Calculated properties

CCSD(T)//ωB97X-D3(BJ) run on gas-phase ion-pair formation e⁻ + SiMe2F → SiMeF⁺ + CH3⁻ + e⁻ (remark: not checked against measurements) finished: thermochemical threshold energy at 0 K = 11.11 eV
PBE0-D3(BJ)//ωB97X-D3(BJ) run on EI fragmentation GeCl₂(C₂H₄) + e⁻ → [C₂H₄]⁺ + GeCl₂ + 2e⁻ (gas phase) (remark: not checked against measurements) finished: thermochemical threshold energy at 0 K = 10.53 eV
PBE0-D3(BJ)//ωB97X-D3(BJ) run on gas-phase dissociative electron attachment e⁻ + c-C4H2F6 → C4H2F5⁻ (SMILES F[C]1CC(F)(F)C1(F)F) + F, parent molecule: 1,1,2,2,3,3-hexafluorocyclobutane (remark: not checked against measurements) finished: thermochemical threshold energy at 0 K = 3.29 eV
r2SCAN-D4//ωB97X-D3(BJ) run on gas-phase dissociative ionization e⁻ + InH2(OMe) → InH2 + OCH3⁺ (rearranged) + 2 e⁻ (remark: not checked against measurements) finished: thermochemical threshold energy at 0 K = 10.55 eV
r2SCAN-D4//ωB97X-D3(BJ) run on the gas-phase dissociative ionization e⁻ + AlCl(OH)2 → AlCl(OH) + OH⁺ + 2 e⁻ (remark: not checked against measurements) finished: thermochemical threshold energy at 0 K = 18.25 eV
CCSD(T)//ωB97X-D3(BJ) run on gas-phase dissociative ionization e⁻ + Ta(NEt)H3 → Ta(NEt)H2 + H⁺ + 2 e⁻ (remark: not checked against measurements) finished: thermochemical threshold energy at 0 K = 17.03 eV
B2GP-PLYP-D3(BJ)//ωB97X-D3(BJ) run on electron-induced loss of a singly charged fluorine cation from gas-phase ZnF₂ leaving neutral ZnF and 2 free electrons (remark: not checked against measurements) finished: thermochemical threshold energy at 0 K = 22.45 eV
r2SCAN-D4//ωB97X-D3(BJ) run on the gas-phase dissociative electron attachment e⁻ + SiHEt2 → SiEt2 + H⁻ (remark: not checked against measurements) finished: thermochemical threshold energy at 0 K = 2.35 eV
ωB97M-V//ωB97X-D3(BJ) run on OH⁻ formation from GeF₂(OH) by gas-phase DEA with loss of neutral GeF₂ (remark: not checked against measurements) finished: thermochemical threshold energy at 0 K = 0.13 eV
B2GP-PLYP-D3(BJ)//ωB97X-D3(BJ) run on the gas-phase dissociative ionization e⁻ + WO2H(OiPr) → WO2H + OiPr⁺ (rearranged) + 2 e⁻ (remark: not checked against measurements) finished: thermochemical threshold energy at 0 K = 10.90 eV
B2GP-PLYP-D3(BJ)//ωB97X-D3(BJ) run on gas-phase dissociative ionization e⁻ + Mo(OEt) → Mo⁺ + OEt + 2 e⁻ (remark: not checked against measurements; a structure keeps a stray imaginary mode) finished: thermochemical threshold energy at 0 K = 10.12 eV
CCSD(T)//ωB97X-D3(BJ) run on electron-induced loss of a singly charged hydrogen cation from gas-phase TiH₂F leaving neutral TiHF and 2 free electrons (remark: not checked against measurements) finished: thermochemical threshold energy at 0 K = 16.39 eV
ωB97M-V//ωB97X-D3(BJ) run on gas-phase dissociative ionization e⁻ + SiMeCl → SiCl + CH3⁺ + 2 e⁻ (remark: not checked against measurements) finished: thermochemical threshold energy at 0 K = 12.93 eV
ωB97M-V//ωB97X-D3(BJ) run on gas-phase dissociative electron attachment e⁻ + MoCl4(NEtMe) → MoCl3(NEtMe)⁻ + Cl (remark: not checked against measurements; far from the other functionals) finished: thermochemical threshold energy at 0 K = -0.03 eV
CCSD(T)//ωB97X-D3(BJ) run on gas-phase dissociative electron attachment e⁻ + i-C4H10 → tBu⁻ + H, parent molecule: isobutane (remark: not checked against measurements) finished: thermochemical threshold energy at 0 K = 4.11 eV
CCSD(T)//ωB97X-D3(BJ) run on gas-phase dissociative electron attachment e⁻ + c-C4F6 → C4F5 (SMILES F[C]1C(F)=C(F)C1(F)F) + F⁻, parent molecule: hexafluorocyclobutene (remark: not checked against measurements) finished: thermochemical threshold energy at 0 K = 1.63 eV
PBE0-D3(BJ)//ωB97X-D3(BJ) run on gas-phase ion-pair formation e⁻ + GaHEt2 → GaHEt⁺ + C2H5⁻ + e⁻ (remark: not checked against measurements) finished: thermochemical threshold energy at 0 K = 9.58 eV
ωB97M-V//ωB97X-D3(BJ) run on gas-phase EI fragmentation RhCl(NH₂) + e⁻ → [Rh(NH₂)]⁺ + Cl + 2e⁻ (remark: not checked against measurements; a ground state's spin is unsure) finished: thermochemical threshold energy at 0 K = 10.88 eV
ωB97M-V//ωB97X-D3(BJ) run on ZrBr₃⁻ formation by electron attachment to gas-phase ZrBr₄ with loss of a neutral bromine atom (remark: not checked against measurements; a ground state's spin is unsure) finished: thermochemical threshold energy at 0 K = 2.51 eV
ωB97M-V//ωB97X-D3(BJ) run on gas-phase dissociative ionization e⁻ + MoO2Cl(NMe2) → MoO2(NMe2) + Cl⁺ + 2 e⁻ (remark: not checked against measurements) finished: thermochemical threshold energy at 0 K = 17.24 eV
ωB97M-V//ωB97X-D3(BJ) run on CF₃⁺ + Sn + 2e⁻ fragmentation channel of gas-phase Sn(CF₃) under electron ionization (remark: not checked against measurements; an atom's spin-orbit lowering may be too small) finished: thermochemical threshold energy at 0 K = 11.28 eV
CCSD(T)//ωB97X-D3(BJ) run on gas-phase EI fragmentation ZnCl₂(OH₂) + e⁻ → [ZnCl(OH₂)]⁺ + Cl + 2e⁻ (remark: not checked against measurements) finished: thermochemical threshold energy at 0 K = 11.30 eV
r2SCAN-D4//ωB97X-D3(BJ) run on gas-phase dissociative ionization e⁻ + Zr(NMe2) → Zr⁺ + NMe2 + 2 e⁻ (remark: not checked against measurements; a ground state's spin is unsure; an atom's spin-orbit lowering may be too small) finished: thermochemical threshold energy at 0 K = 9.77 eV
PBE0-D3(BJ)//ωB97X-D3(BJ) run on the gas-phase dissociative electron attachment e⁻ + MoHCl → MoCl⁻ + H (remark: not checked against measurements; a ground state's spin is unsure) finished: thermochemical threshold energy at 0 K = 1.22 eV
ωB97M-V//ωB97X-D3(BJ) run on dissociative electron capture by gaseous TaFCl₃ to give TaFCl₂ + Cl⁻ (remark: not checked against measurements; a ground state's spin is unsure; spin-contaminated) finished: thermochemical threshold energy at 0 K = 0.61 eV
ωB97M-V//ωB97X-D3(BJ) run on ion-pair production in the gas phase (e + BBrI → BBr⁺ + I⁻ + e) (remark: not checked against measurements) finished: thermochemical threshold energy at 0 K = 8.56 eV
B2GP-PLYP-D3(BJ)//ωB97X-D3(BJ) run on the gas-phase dissociative ionization e⁻ + InF2I → InFI⁺ + F + 2 e⁻ (remark: not checked against measurements) finished: thermochemical threshold energy at 0 K = 12.37 eV
ωB97M-V//ωB97X-D3(BJ) run on the gas-phase dissociative electron attachment e⁻ + AsFBr → AsF + Br⁻ (remark: not checked against measurements) finished: thermochemical threshold energy at 0 K = -0.56 eV
ωB97M-V//ωB97X-D3(BJ) run on the gas-phase dissociative electron attachment e⁻ + Zr(NCO)4 → Zr(NCO)3⁻ + NCO (remark: not checked against measurements; a ground state's spin is unsure) finished: thermochemical threshold energy at 0 K = 3.58 eV
ωB97M-V//ωB97X-D3(BJ) run on gas-phase dissociative electron attachment e⁻ + BH2Me → BHMe⁻ + H (remark: not checked against measurements) finished: thermochemical threshold energy at 0 K = 4.42 eV
CCSD(T)//ωB97X-D3(BJ) run on HfHF₂⁻ formation by electron attachment to gas-phase HfHF₃ with loss of a neutral fluorine atom (remark: not checked against measurements) finished: thermochemical threshold energy at 0 K = 6.15 eV
B2GP-PLYP-D3(BJ)//ωB97X-D3(BJ) run on gas-phase ion-pair formation e⁻ + nacnac → CH3NC(CH3)CHC(CH3)N⁺ (rearranged) + CH3⁻ + e⁻, parent molecule: the neutral radical of the N,N'-dimethyl-2,4-pentanediiminato ligand (remark: not checked against measurements; spin-contaminated) finished: thermochemical threshold energy at 0 K = 8.35 eV